Computed values

We ran r2SCAN on Mg$_3$In$_4$Bi (C2/m, #12) and found that its nearest neighbours (Mg–In) is 3.17 Å, its nearest neighbours (In–In) is 3.18 Å and its nearest neighbours (Mg–Bi) is 3.20 Å.

When Mg$_2$Ga$_5$Al$_2$ (P$\bar{1}$, #2) is calculated with r2SCAN, the nearest neighbours (Ga–Al) is 2.60 Å and the nearest neighbours (Mg–Ga) is 2.77 Å.

When Y6Ge2AsS3 (C2/m) is calculated with r2SCAN, the nearest neighbours (Y–Ge) is 2.82 Å, the nearest neighbours (Y–As) is 2.86 Å and the nearest neighbours (Y–S) is 2.87 Å.

We ran r2SCAN on Pd$_5$SiSb (P4/mmm, #123) and found that its nearest neighbours (Pd–Si) is 2.44 Å and its nearest neighbours (Pd–Sb) is 2.81 Å.

When Nb$_2$AuGa (P4/mmm, #123) is calculated with r2SCAN, the nearest neighbours (Au–Ga) is 2.80 Å and the nearest neighbours (Nb–Nb) is 2.80 Å.

We ran r2SCAN+U on La$_3$PuO$_8$ (Cmcm, #63) and found that its nearest neighbours (Pu–O) is 1.96 Å and its nearest neighbours (La–O) is 2.35 Å.

When ZrZn12 (I4/mmm) is calculated with r2SCAN, the nearest neighbours (Zn–Zn) is 2.52 Å and the nearest neighbours (Zr–Zn) is 3.02 Å.

We ran r2SCAN on Y$_4$CoInGe$_4$ (C2/m, #12) and found that its nearest neighbours (Co–Ge) is 2.38 Å, its nearest neighbours (Ge–Ge) is 2.63 Å, its nearest neighbours (In–Ge) is 2.86 Å and its nearest neighbours (Y–Ge) is 2.91 Å.

When CrNiPt2 (P4/mmm) is calculated with r2SCAN, the nearest neighbours (Cr–Pt) is 2.67 Å and the nearest neighbours (Ni–Pt) is 2.67 Å.

We ran r2SCAN+U on barbosalite (Fe$_3$(PO$_4$)$_2$(OH)$_2$) and found that its nearest neighbours (H–O) is 0.98 Å, its nearest neighbours (P–O) is 1.52 Å and its nearest neighbours (Fe–O) is 1.93 Å.

When Pd$_5$Zn$_2$P (Pbam, #55) is calculated with r2SCAN, the nearest neighbours (Pd–P) is 2.34 Å and the nearest neighbours (Pd–Zn) is 2.56 Å.

When RbPd2Cl8 (C2/m) is calculated with r2SCAN+rVV10, the nearest neighbours (Pd–Cl) is 2.27 Å and the nearest neighbours (Rb–Cl) is 3.32 Å.

When La$_3$Pt$_4$Ge$_2$ (C2/m, #12) is calculated with r2SCAN, the nearest neighbours (Pt–Ge) is 2.45 Å and the nearest neighbours (La–Pt) is 3.17 Å.

We ran r2SCAN on CoNi$_2$Pt (I$\bar{4}$m2, #119) and found that its nearest neighbours (Co–Ni) is 2.56 Å, its nearest neighbours (Co–Pt) is 2.56 Å and its nearest neighbours (Ni–Ni) is 2.56 Å.

We ran r2SCAN+rVV10 on KNaCeCl6 (P-31c) and found that its nearest neighbours (Ce–Cl) is 2.63 Å, its nearest neighbours (Na–Cl) is 2.77 Å and its nearest neighbours (K–Cl) is 3.09 Å.

When BaAc2MnS5 (I4/mcm) is calculated with r2SCAN+rVV10, the nearest neighbours (Mn–S) is 2.34 Å, the nearest neighbours (Ac–S) is 2.90 Å and the nearest neighbours (Ba–S) is 3.46 Å.